r²SCAN+SOC gives Ta₄MoIr₃ [#139] (remark: doubtful: it includes the strain energy of another functional's geometry) a formation energy of -0.4 eV per atom.

DFT (PBEsol) predicts that HfW₂C₂ [#166] has a formation energy of -0.5 eV per atom.

PET-MAD-S 1.6 (machine-learned potential) gives CsSbCl₆ (cesium hexachloroantimonate) [#166] a formation energy of -1.3 eV per atom.

HSE06 hybrid DFT gives Cs₃Rb₂CuSbP [#160] a formation energy of -0.3 eV per atom.

MACE-MPA-0 (machine-learned potential) predicts that ordered MgSe₀.₁₂₅Te₀.₈₇₅ [#25] has a formation energy of -0.9 eV per atom.

DFT (PBEsol) gives MnNi₂ [#71] (remark: not the ground state) a formation energy of 0.0 eV per atom.

r2SCAN meta-GGA gives In₅NAs₄ [#139] a formation energy of 0.0 eV per atom.

AM05 predicts that LaRuVSi₂ [#119] (remark: doubtful: it includes the strain energy of another functional's geometry) has a formation energy of -0.7 eV per atom.

r2SCAN meta-GGA predicts that CaTaO₂ [#12] has a formation energy of -2.2 eV per atom.

DFT (PBEsol) gives MnCo₇ [#225] a formation energy of 0.1 eV per atom.

vdW-DF-C09 gives SbBPAs [#160] a formation energy of 0.0 eV per atom.

r²SCAN-L predicts that W₃Al [#123] has a formation energy of 0.1 eV per atom.